At the r2SCAN level, LiMoO2(AsO4) [Pna21] shows an electron effective mass along [001] of 4.5 m_e, an electron effective mass along b of 6.0 m_e and a me*[100] of 13 m_e.

At the r2SCAN level, K2AsHF6 [#1] shows an electron effective mass me* at 2° from a of 0.84 m_e, an electron effective mass m* parallel to the reciprocal axis b* of 12 m_e and a conduction-band effective mass at 20° from the normal to the (001) plane of 49 m_e.

According to r2SCAN+rVV10, InRb5I6 [#12] has an electron effective mass me* at 3° from a of 0.81 m_e, an electron effective mass along b of 0.86 m_e and a conduction-band effective mass at 3° from the normal to the (001) plane of 2.4 m_e.

At the r2SCAN+rVV10 level, CePI [#12] shows an electron effective mass along b of 0.95 m_e, an effective electron mass along a* of 2.1 m_e and an electron effective mass along [001] of 3.7 m_e.

According to r2SCAN, PbLiF3 [#161] has an electron eff. mass (ab plane) of 0.49 m_e and an electron effective mass along [001] of 0.47 m_e.

According to r2SCAN+rVV10, C12H22N4 [#2] has an electron effective mass me* at 8° from a of 1.4 m_e, a conduction-band effective mass 10° off the ac-plane normal of 3.7 m_e and a conduction-band effective mass at 2° from the normal to the (001) plane of 38 m_e.

At the r2SCAN+rVV10 level, In3OCl7 [#156] shows an electron eff. mass (ab plane) of 0.36 m_e and an electron effective mass along [001] of 0.52 m_e.

At the r2SCAN+U level, Mn2MgNa2O6 [#12] shows an electron effective mass along b of 1.8 m_e, an electron effective mass me* at 11° from a of 2.1 m_e and a conduction-band effective mass at 11° from the normal to the (001) plane of 4.5 m_e.

According to r2SCAN, Al2BaTeO6 [#15] has an electron m* at 11° relative to the c axis of 3.0 m_e, an electron effective mass along b of 5.9 m_e and an electron mass in a direction 11° away from the perpendicular to the b–c plane of 14 m_e.

At the r2SCAN level, KLiBaH4 [Cmcm] shows an electron effective mass along [001] of 0.56 m_e, a me*[100] of 0.61 m_e and an electron effective mass along b of 0.74 m_e.

According to r2SCAN, lanthanum hafnium oxynitride [#24] has an electron effective mass along b of 0.40 m_e, a me*[100] of 0.76 m_e and an electron effective mass along [001] of 2.4 m_e.

According to r2SCAN+U, NiV2P3O12 [#2] has an electron effective mass me* at 10° to [10−1] of 8.5 m_e, an electron effective mass me* at 3° to [101] of 12 m_e and a conduction-band effective mass 10° off the ac-plane normal of 21 m_e.

At the r2SCAN+rVV10 level, palladium selenite [#11] shows an electron mass in a direction 21° away from the perpendicular to the b–c plane of 1.1 m_e, an electron m* at 21° relative to the c axis of 3.4 m_e and an electron effective mass along b of 8.6 m_e.

According to r2SCAN+rVV10, HoDyK2Se4 [#10] has an electron effective mass along b of 0.45 m_e, an electron effective mass me* at 2° from a of 0.46 m_e and a conduction-band effective mass at 2° from the normal to the (001) plane of 0.72 m_e.

According to r2SCAN+rVV10, Sc3LaTe6 [#11] has an electron effective mass along b of 0.50 m_e, an electron effective mass me* at 2° from a of 1.3 m_e and a conduction-band effective mass at 2° from the normal to the (001) plane of 1.4 m_e.

According to r2SCAN+rVV10, BiAg2CsS3 [#14] has an electron effective mass along b of 0.18 m_e, an electron effective mass along [001] of 0.20 m_e and an effective electron mass along a* of 3.8 m_e.

At the r2SCAN+rVV10 level, CrAgO4 [#14] shows an electron m* at 8° relative to the c axis of 0.84 m_e, an electron effective mass along b of 3.1 m_e and an electron mass in a direction 8° away from the perpendicular to the b–c plane of 12 m_e.

At the r2SCAN level, LaBSe3 [#33] shows an electron effective mass along [001] of 2.3 m_e, a me*[100] of 2.5 m_e and an electron effective mass along b of 3.8 m_e.

According to r2SCAN+U, V3Mg2O8 [#12] has an electron m* at 4° relative to the c axis of 2.0 m_e, an electron mass in a direction 4° away from the perpendicular to the b–c plane of 8.8 m_e and an electron effective mass along b of 11 m_e.

According to r2SCAN, EuLaNaH6 [#143] has an electron eff. mass (ab plane) of 1.2 m_e and an electron effective mass along [001] of 0.70 m_e.

According to r2SCAN+U+rVV10, MnNaGe2Cl8 [#2] has an electron effective mass me* at 8° from a of 9.6 m_e and an electron effective mass me* at 8° to [01−1] of 34 m_e.

According to r2SCAN, PdZnMgF6 [#163] has an electron eff. mass (ab plane) of 29 m_e.

According to r2SCAN+U, nickel molybdate [#63] has a me*[100] of 4.5 m_e, an electron effective mass along [001] of 10 m_e and an electron effective mass along b of 14 m_e.

At the r2SCAN level, MoWBa2O8 [#82] shows an electron eff. mass (ab plane) of 3.5 m_e and an electron effective mass along [001] of 11 m_e.

According to r2SCAN+rVV10, Zn2PbK2S4 [#12] has an electron effective mass me* at 6° from a of 0.22 m_e, an electron effective mass along b of 1.4 m_e and a conduction-band effective mass at 6° from the normal to the (001) plane of 2.4 m_e.

At the r2SCAN+rVV10 level, BaPdSe2 [Cmcm] shows an electron effective mass along [001] of 0.28 m_e, a me*[100] of 0.59 m_e and an electron effective mass along b of 0.74 m_e.

According to r2SCAN, CuBiAgF6 [#15] has a me*[100] of 6.7 m_e.

At the r2SCAN+rVV10 level, BeRbAs [#12] shows an electron effective mass along b of 0.46 m_e, an electron effective mass me* at 20° to [101] of 0.47 m_e and an electron effective mass me* at 21° to [10−1] of 2.2 m_e.

At the r2SCAN+U level, scheelite-type sodium cerium molybdate [#82] shows an electron eff. mass (ab plane) of 2.8 m_e and an electron effective mass along [001] of 29 m_e.

According to r2SCAN+U, Cr2AgO6 [#2] has an electron effective mass me* at 9° to [1−10] of 3.0 m_e, a conduction-band effective mass at 24° from the normal to the (001) plane of 5.2 m_e and an electron effective mass me* at 13° to [111] of 14 m_e.

According to r2SCAN+rVV10, C14H12F2MnO6 [#14] has an electron m* at 9° relative to the c axis of 2.3 m_e, an electron effective mass along b of 2.6 m_e and an electron mass in a direction 9° away from the perpendicular to the b–c plane of 4.0 m_e.

According to r2SCAN, PtMgY2O6 [#146] has an electron eff. mass (ab plane) of 3.3 m_e and an electron effective mass along [001] of 2.0 m_e.